Mg2Sc3Ni3 (P63/mcm, #193), neutral vacancy on the Mg sublattice (V_{Mg}), 32-atom supercell, referenced to the pure elements
functional: LDA
remark: doubtful: it includes the strain energy of another functional's geometry
defect formation energy: 1.76 eV

SrFe2PAs (I4mm), neutral Fe vacancy, 25-atom cell, from the pure elements
functional: MS-B86bl
remark: doubtful: it includes the strain energy of another functional's geometry
defect formation energy: 0.88 eV

Zr5Si3N (P-31m, #162), neutral vacancy on the Zr sublattice (V_{Zr}) (17-fold site), 54-atom supercell, referenced to the pure elements
functional: HSE
remark: doubtful: it includes the strain energy of another functional's geometry
defect formation energy: 4.80 eV

ScInAlN3 (P3m1, #156), neutral vacancy on the Al sublattice (V_{Al}) (site 1 of 2), 36-atom supercell, referenced to the pure elements
functional: vdW-DF-cx
remark: doubtful: it includes the strain energy of another functional's geometry
defect formation energy: 8.83 eV

ordered Mg0.5Cd0.5S (P-4m2, #115), neutral vacancy on the Cd sublattice (V_{Cd}), 32-atom supercell, referenced to the pure elements
functional: r²SCAN
defect formation energy: 4.92 eV

YSc4InN6 (Pm, #6), neutral vacancy on the Sc sublattice (V_{Sc}) (site 4 of 4), 24-atom supercell, referenced to the pure elements
functional: GGA-PBEsol
remark: doubtful
defect formation energy: 9.84 eV

Sr3Ti2AlO9 (P-3m1, #164), neutral vacancy on the O sublattice (V_{O}) (next to 2 Ti), 45-atom supercell, referenced to the pure elements
functional: HSE
remark: doubtful: it includes the strain energy of another functional's geometry
defect formation energy: -1.69 eV

FeAlF6 (P-31c), neutral Fe-on-Al antisite, 48-atom cell, from the pure elements
functional: r²SCAN
remark: doubtful: two programs disagree under PBEsol
defect formation energy: 5.22 eV